DFT results

monoclinic ordered Tl3Te1.5S0.5 [#14]
functional: r²SCAN
crystal density: 7.08 g cm⁻³
E_compound − E_competing phases: 99 meV/atom
atomisation energy per atom: 2.48 eV per atom